| compound | case | theory | E_f [eV] |
|---|---|---|---|
| K2NiF4-type potassium tetrafluorozincate | neutral interstitial O atom (O_i), 35 atoms per supercell, pure elements as reference | r2SCAN meta-GGA | 2.48 |